Calculated properties

Bi substituting for Ti (site 2 of 2) in TiO2 (titanium dioxide) [Cmmm, No. 65] (biaxial ε∥ = +3% on (110), doping level 1/8) was studied in DFT (PBE) (remark: doubtful), where its net spin magnetization integrated over the cell equals 0.498 μB and its largest atomic spin magnetic moment equals 0.162 μB. Te substituting for P in Al3PAs2 [P3m1, No. 156] (biaxial ε∥ = +1.2% in (0001) ({111} in cubic indices), 1/4 substitution) was studied in DFT-LDA (remark: doubtful), where its net spin magnetization integrated over the cell equals 0.077 μB and its largest atomic spin magnetic moment equals 0.002 μB. Sb substituting for Si (site 2 of 2) in ordered Ge0.25Si0.75O2 [P-4, No. 81] (sublattice concentration 1/6) was studied in DFT (PBE), where its net spin magnetization integrated over the cell equals 1 μB and its largest atomic spin magnetic moment equals 0.124 μB. Within DFT (PBEsol), C substituting for N (4-fold site) in TiGeN2O [Cm, No. 8] (8.33% C doping) is found to have a net spin magnetization integrated over the cell of 1 μB and a largest atomic spin magnetic moment of 0.180 μB. A neutral vacancy on the C sublattice (next to 4 Zr) in ZrSiC2 [P3m1, No. 156] (cell size N_atoms = 32) was studied in DFT (PBE) (remark: doubtful: the moment doesn't fit the electron count, so bands are partly filled on this k-mesh), where its net spin magnetization integrated over the cell equals 1.31 μB and its largest atomic spin magnetic moment equals 0.125 μB. Within DFT (PBEsol), Ge substituting for B (site 2 of 3) in GaAl2B3N6 [P3m1, No. 156] (sublattice concentration 1/12) (remark: doubtful) is found to have a net spin magnetization integrated over the cell of 0.440 μB and a largest atomic spin magnetic moment of 0.042 μB. F substituting for O (site 2 of 2) in ordered Ge0.5Si0.5O2 [C222_1, No. 20] (sublattice concentration 1/16) was studied in RPBE, where its net spin magnetization integrated over the cell equals 1 μB and its largest atomic spin magnetic moment equals 0.238 μB. Si substituting for N (site 5 of 6) in ScAl5N6 (scandium aluminum nitride) [Cm, No. 8] (sublattice concentration 1/18) was studied in revTPSS, where its net spin magnetization integrated over the cell equals 1 μB and its largest atomic spin magnetic moment equals 0.203 μB. Within r2SCAN+rVV10, As substituting for S in WMoS2Te2 [P-6m2] (1 in 8) (remark: doubtful) is found to have a net spin magnetization integrated over the cell of 0.248 μB and a largest atomic spin magnetic moment of 0.036 μB. Within r2SCAN meta-GGA, neutral interstitial vanadium in LuAgV4O12 (lutetium silver vanadium oxide) [P-1, No. 2] (cell size N_atoms = 36) is found to have a net spin magnetization integrated over the cell of 5 μB and a largest atomic spin magnetic moment of 1.015 μB. Mg substituting for Cr in a sheet of CrCl3 (chromium(III) chloride) (sublattice concentration 1/8) was studied in DFT (PBE), where its net spin magnetization integrated over the cell equals 20 μB and its largest atomic spin magnetic moment equals 2.705 μB. Within DFT (PBE), Mn substituting for Cd in cinnabar-type cadmium telluride (16.7% Mn doping) is found to have a net spin magnetization integrated over the cell of 5 μB and a largest atomic spin magnetic moment of 4.227 μB.